Calculated properties

With r²SCAN-D4/SMD//B3LYP-D4, we obtain for the SiON wet-etch step in which HF and H3O⁺ jointly cleave the Si-O bond of the model cluster Si(NH2)3-OSiH3 in water (3 further explicit waters, etchant at 1 mol/L, its parts already together, associative path) (remark: this method missed its lab check; the change with temperature is unreliable; probably overstates the barrier, as another protonated group would leave first) a log10 of the reaction rate per bond in 1/s from the Eyring equation at 80 °C with the preassociated etchant complex at 1 M of -1.8.